Computed values

DyCu2Si2 (I4/mmm) by r²SCAN → density of states within about 0.2 eV of the Fermi level 1.287 states/eV per atom, spin polarisation near the Fermi level -80.09 %, largest spin moment on one atom 4.733 μB [lab value: ordered moment 8.3 μB (for Dy)]
tetragonal NiRh4 (I4/m, No. 87), (101) slab, 9.4 Å thick by PBEsol → density of states within about 0.2 eV of the Fermi level 1.662 states/eV per atom
tetragonal AsSn (I4mm, No. 107) by rMGGAC → density of states within about 0.2 eV of the Fermi level 0.239 states/eV per atom, mean Fermi velocity 14.46 10⁵ m/s
tetragonal CoNi2Pd (P4/mmm, No. 123), (110) slab, 7.3 Å thick by r²SCAN → density of states within about 0.2 eV of the Fermi level 1.112 states/eV per atom, spin polarisation near the Fermi level -75.69 %, largest spin moment on one atom 2.153 μB
Nb4V2Mo3 (P-3m1) by HISS → density of states within about 0.2 eV of the Fermi level 0.862 states/eV per atom
hexagonal AlCCrTa (P63mc, No. 186), (10-10) slab, 10.3 Å thick by AM05 → density of states within about 0.2 eV of the Fermi level 0.773 states/eV per atom, spin polarisation near the Fermi level 7.10 %, largest spin moment on one atom 2.950 μB
cubic InPdRhY (F-43m, No. 216), (110) slab, 4.7 Å thick by HISS → density of states within about 0.2 eV of the Fermi level 0.405 states/eV per atom
Pd8Sn (I4/mmm), (110) surface, 11.7 Å film by vdW-DF-C09 → density of states within about 0.2 eV of the Fermi level 1.082 states/eV per atom
C40 TiSi2 (P6222), (0001) surface, 10.9 Å film by LDA → density of states within about 0.2 eV of the Fermi level 0.482 states/eV per atom
ScAl2Si2 (P-3m1), (10-11) surface, 9.3 Å film by PBEsol → density of states within about 0.2 eV of the Fermi level 0.383 states/eV per atom
tetragonal GaNiTa (I4mm, No. 107) by r²SCAN → density of states within about 0.2 eV of the Fermi level 0.486 states/eV per atom, mean Fermi velocity 4.978 10⁵ m/s
rhombohedral Ca4S3 (R-3m, No. 166), (10-11) slab, 6.8 Å thick by LDA (remark: doubtful) → density of states within about 0.2 eV of the Fermi level 0.465 states/eV per atom